Computed values

Formula  Case  Theory  Remark  Result
amorphous Si3N4 with 4.3 NH2 and 4.3 NH per nm²  reaction SiH2I2 → SiH2I* + I*, 1.16 nm² cell  HSE06-D3(BJ)//r2SCAN+rVV10  not checked against measurements; its edge-sharing tetrahedra may be unusually reactive; one patch of a glass that a learned potential made; the slab has a lower form  reaction energy to the adsorbed products, relative to the separated reactants -1.43 eV
α-cristobalite SiO2(101) surface with a single-silanol density of 4.9 nm⁻²  reaction O-Ru(C5H5)* + HCOOH → O-Ru(O2CH)* + CpH (co-reactant's ligand exchange; following O-H* + RuCp2 → O-Ru(C5H5)* + CpH; the grafted Ru is bonded to one O and one OH of the surface), 1.63 nm² simulation cell  r2SCAN+rVV10  not checked against measurements; other bonds change too  energy of reaction between isolated reactants and isolated products 1.62 eV